Computed values

## Ga3Ge2IrMg3 (P31m), antimony substituting for germanium, 1 out of 6
MACE-MPA-0 (machine-learned potential) results
substitutional energy: 0.0 eV

## Al6CoNi2Ru3 (Amm2), gold substituting for ruthenium (next to 8 Al, 2 Co, 1 Ni and 3 Ru), 1 out of 6
hybrid DFT (HSE06) results
substitutional energy: 1.2 eV

## pentavanadium octasulfide (C2/m), lutetium substituting for vanadium (site 3 of 3), 1 out of 10
DFT (PBEsol) results
substitutional energy: -1.0 eV

## lithium niobate-type zinc metagermanate, selenium substituting for germanium, 1 out of 8
MACE-MPA-0+D3(BJ) (machine-learned potential) results
substitutional energy: 3.9 eV

## ordered Ge0.7Si0.3 (I-4m2), antimony substituting for germanium (site 3 of 4), 1 out of 21
PET-MAD-S 1.6 (machine-learned potential) results
substitutional energy: 0.8 eV

## hexagonal pentaniobium trisilicide, cadmium substituting for niobium (8-fold site), 1 out of 20
PET-OMat-S (machine-learned potential) results
substitutional energy: 2.5 eV

## Ga2InLa4 (R-3m), magnesium substituting for indium, 1 out of 4
DFT (PBEsol) results
substitutional energy: 0.6 eV

## LaPtAl (Pnma), Ir substituting for Pt, 1 in 8
PET-OMat-S (machine-learned potential) results
substitutional energy: 0.6 eV

## Ti8C5 (R-3m), Ir substituting for Ti (3-fold site), 1 in 16
r2SCAN+SOC results
substitutional energy: 0.9 eV

## As3MgRh4Sr2 (C222), ruthenium substituting for rhodium (site 2 of 3), 1 out of 12
MACE-MPA-0 (machine-learned potential) results
substitutional energy: 0.3 eV

## Ba2Ti13O22 (Cmce), F substituting for O (site 5 of 7), 1 in 44
hybrid DFT (HSE06) results
remark: doubtful: the cell isn't fully relaxed
substitutional energy: 0.7 eV

## strontium diiodide (Pbca), chlorine substituting for iodine (3-fold site), 1 out of 16
GAM results
remark: doubtful: it includes the strain energy of another functional's geometry
substitutional energy: -0.9 eV